{"formula": "Nb2MnFe3", "sg": "P63/mmc", "xc": "r2SCAN meta-GGA", "width of the energy range where the principal components of Re ε differ in sign [eV]": 0.00, "average interband ε₂ between 800 and 2500 nm": 66}
{"formula": "CaScAu4Zn2 intermetallic", "sg": "R-3m, No. 166", "xc": "r2SCAN meta-GGA", "nearest-neighbour Au–Zn distance [Å]": 2.74, "nearest-neighbour Sc–Au distance [Å]": 2.74, "nearest-neighbour Ca–Au distance [Å]": 3.03}
{"formula": "Sc3WC3 (scandium tungsten carbide)", "sg": "Cmcm, No. 63", "xc": "r2SCAN meta-GGA", "ΔH_f [eV/atom]": -0.54}
{"formula": "TlPHSe3", "sg": "C2/m, No. 12", "xc": "r2SCAN+rVV10", "average Bader volume of Tl [Å^3]": 31.5, "average Bader volume of P [Å^3]": 14.8, "average Bader volume of H [Å^3]": 4.9, "average Bader volume of Se [Å^3]": 31.6}
{"formula": "C16H14N4O", "sg": "P2_1, No. 4", "xc": "r2SCAN+rVV10", "energy above the convex hull [meV per atom]": 327, "E_coh per atom [eV/atom]": 5.02, "D_calc [g/cm3]": 1.39}
{"formula": "La2Ni3AlGe4 (lanthanum nickel aluminum germanide)", "sg": "P-4m2, No. 115", "xc": "r2SCAN meta-GGA", "magnitude of the Al quadrupole coupling constant [MHz]": 4.42, "highest Al NQR frequency [MHz]": 1.33}
{"formula": "Mg2AlO2(BO3)", "sg": "Pbam", "xc": "r2SCAN meta-GGA", "mean Bader charge on magnesium atoms [e]": 1.75, "mean Bader charge on aluminum atoms [e]": 2.58, "mean Bader charge on boron atoms [e]": 2.42, "mean Bader charge on oxygen atoms [e]": -1.70}
{"formula": "Y4Ru2CuZn intermetallic", "sg": "R-3m, No. 166", "xc": "r2SCAN meta-GGA", "Y 4d partial density of states at the Fermi level per eV per Y atom": 0.64, "Ru 4d partial density of states at the Fermi level per eV per Ru atom": 0.51, "Cu 3d partial density of states at the Fermi level per eV per Cu atom": 0.14, "Zn 3d partial density of states at the Fermi level per eV per Zn atom": 0.012}